DFT results

HSE run on monoclinic HfO₂ [P2₁/c], O vacancy defect (Vac_O), charge -1, spin 1/2, on the O site with 4 Hf at a mean 2.20 Å, about C1 symmetry, nucleus: Hf with 6 O at 2.08 to 2.26 Å, with the most spin (remark: hardly checked against measurements for such a metal; the orbital term is left out, and may be large; the isotropic part lacks core polarization) finished: isotropic component of the ¹⁷⁷Hf hyperfine tensor = -11.6 MHz, axial part (A∥ − A_iso)/2 of the ¹⁷⁷Hf hyperfine tensor = 6.63 MHz